Task: estimate the HSE06 result for a (110) slab of AlZnCuPd (space group F-43m, cubic) (10.6 Å film).
Answer: computed band gap 0.00 eV

Task: estimate the WC result for TaTi2Si5Ge (space group P1, triclinic) (remark: doubtful: it includes the strain energy of another functional's geometry).
Answer: formation energy -0.57 eV/atom

Q: What does r²SCAN give for Mg4Ag5Bi (space group P4/mmm)?
A: The volume is 19.4 Å³/atom.

Task: estimate the r²SCAN result for the (10-10) surface of ThNF (space group R-3m) (4.6 Å film).
Answer: mean distance to the nearest neighbour 2.242 Å, distance between the film's outermost nuclei 3.821 Å and shortest distance between two atoms 1.996 Å

Q: What does PBEsol+DMFT give for a neutral zirconium vacancy in Pt2MnZr (space group P4/mmm, tetragonal) (32-atom cell)?
A: The largest lasting moment of a d shell in the paramagnet is 3.634 μB and the largest instantaneous moment of a d shell is 3.773 μB.

Q: What does r²SCAN give for a neutral native tellurium interstitial in ordered Mg0.5Cd0.25Hg0.25Te (space group I-4, tetragonal) (32-atom cell)?
A: The largest shift of a host atom is 1.305 Å.

Task: estimate the HSE06 result for the (110) surface of Hf4MoPd3 (space group P4/mmm) (11.5 Å film).
Answer: density of states within about 0.2 eV of the Fermi level 0.697 states/eV per atom

Task: estimate the HSE06 result for the (100) surface of BaCdAsF (space group P4/nmm) (8.8 Å film).
Answer: electron affinity 2.30 eV

Task: estimate the r²SCAN result for a (100) slab of ordered Zr0.5Ti0.5Ge0.5Si1.5 (space group C2, monoclinic) (4.3 Å film).
Answer: surface energy 1.37 J/m2

Q: What does PBEsol give for a neutral Cu vacancy (4-fold site) in La3Cu4P4 (space group Immm) (33-atom cell)?
A: The density of states within about 0.4 eV of the Fermi level is 0.392 states/eV per atom.

Task: estimate the LDA result for Cl substituting for S (site 2 of 6) in Cd2HgS3 (space group Cm) (1 in 18).
Answer: computed widest gap near the Fermi level 0.493 eV and computed gap between filled and empty levels 0.000 eV

Q: What does r²SCAN give for the (110) surface of FeRh2Al3 (space group P4/mmm) (6.2 Å film)?
A: The density of states within about 0.2 eV of the Fermi level is 0.503 states/eV per atom, the spin polarisation near the Fermi level is -30.83 % and the largest spin moment on one atom is 2.625 μB.

Task: estimate the EAM (force field) result for a (101) slab of Al4CuCo2 (space group I4/mmm, tetragonal) (11.0 Å film).
Answer: surface energy 1.40 J/m2

Q: What does r²SCAN give for a neutral selenium vacancy (next to 1 Mo and 2 Ti) in a sheet of MoZrTi2Se8 (24-atom cell)?
A: The height between the outermost atoms is 3.228 Å, the mean outward shift of the defect site's first shell of neighbours is 0.387 Å and the largest shift of a host atom is 0.405 Å.

Task: estimate the N12-SX result for a (001) slab of IrSbTe (space group P213, cubic) (12.8 Å film) (remark: doubtful: it includes the strain energy of another functional's geometry).
Answer: surface energy 1.23 J/m2

Q: What does PET-OMat-S (machine-learned potential) give for NiCo4Fe (space group P3m1, trigonal)?
A: The shear modulus (Hill average) is 83.34 GPa, the Young's modulus (Hill average) is 208.8 GPa, the elastic constant C11 is 284.8 GPa, the elastic constant C12 is 120.1 GPa, the elastic constant C13 is 54.56 GPa and the elastic constant C33 is 251.9 GPa.

Q: What does TM give for phosphorus replacing silicon (site 7 of 7) in silicon carbide (space group Cm, monoclinic) (14.3% P)?
A: The density of states within about 0.4 eV of the Fermi level is 0.086 states/eV per atom.

Task: estimate the HSE06 result for ordered RhIn0.2Al0.8 (space group P4/mmm, tetragonal) (remark: doubtful: it includes the strain energy of another functional's geometry).
Answer: formation energy -1.22 eV/atom

Task: estimate the mBEEF result for a neutral H vacancy in Cs2PdH2 (space group Pnnm) (30-atom cell, from the pure elements) (remark: doubtful: it includes the strain energy of another functional's geometry).
Answer: formation energy 1.40 eV

Task: estimate the HSE12 result for a (110) slab of SnPd5 (space group C2/m, monoclinic) (10.8 Å film).
Answer: density of states within about 0.2 eV of the Fermi level 0.289 states/eV per atom

Q: What does PBEsol give for nickel replacing cobalt in Cu3CoY4 (space group Pmm2, orthorhombic) (1 in 4)?
A: The density of states within about 0.4 eV of the Fermi level is 0.805 states/eV per atom.

Task: estimate the r²SCAN result for Cl substituting for Te in Cu2AlTeSe2 (space group Cm) (1 in 6).
Answer: lattice constant a 6.907 Å, lattice constant b 11.95 Å, lattice constant c 6.683 Å, mean distance from the doped site to its 4 nearest neighbours 2.858 Å and change in volume per atom 0.120 %

Q: What does DD-r2SCANH give for gallium replacing germanium in CaB2GeO6 (space group R-3, rhombohedral) (1 in 4)?
A: The computed gap between filled and empty levels is 0.000 eV, the net spin moment of the cell is 1 μB and the largest spin moment on one atom is 0.090 μB.

Task: estimate the HSE06 result for bismuth replacing tellurium (site 2 of 2) in ordered Ba0.5Sr0.5AgTeF (space group P4mm, tetragonal) (1 in 8).
Answer: computed widest gap near the Fermi level 1.486 eV, computed gap between filled and empty levels 0.000 eV and largest spin moment on one atom 0.264 μB

Task: estimate the HSE06 result for a neutral zirconium vacancy (3-fold site) in GaZr4C3 (space group P63/mmc, hexagonal) (48-atom cell, from the pure elements) (remark: doubtful: it includes the strain energy of another functional's geometry).
Answer: formation energy 6.08 eV

Task: estimate the WC result for GaCoRuZr (space group F-43m, cubic).
Answer: density of states within about 0.4 eV of the Fermi level 0.298 states/eV per atom

Task: estimate the PBEsol result for the (100) surface of LiInS2 (space group Pna21) (13.8 Å film).
Answer: surface energy 0.54 J/m2

Task: estimate the r²SCAN result for CoFe4Zr5 (space group P4/mmm, tetragonal) (remark: doubtful).
Answer: volume 16.5 Å³/atom

Q: What does r²SCAN give for a neutral calcium vacancy (site 3 of 3) in Mg2Ca6Ba (space group P4/mmm, tetragonal) (36-atom cell)?
A: The density of states within about 0.4 eV of the Fermi level is 1.114 states/eV per atom.

Q: What does HSE12 give for a (100) slab of BiAu2Y2 (space group P4/mbm, tetragonal) (3.9 Å film)?
A: The work function is 4.05 eV.

Q: What does r2SCAN+D3(BJ) give for a (10-10) slab of PdRhAs (space group P-62m, hexagonal) (11.1 Å film)?
A: The surface energy is 1.92 J/m2.

Task: estimate the MS-B86bl result for a neutral native oxygen interstitial in Mn2TiO6 (space group P-31m, trigonal) (27-atom cell) (remark: not the ground state).
Answer: net spin moment of the cell 18 μB and largest spin moment on one atom 2.700 μB